Within DFT-PBEsol, dilute-limit Sb incorporation in ordered Hf0.25Zr0.75C [Pm-3m] is found to have an E_sol(Sb) of 4.14 eV, a heat of solution of antimony at its solubility limit of 4.52 eV and a ΔV_rel(Sb) of 21.4 Å³.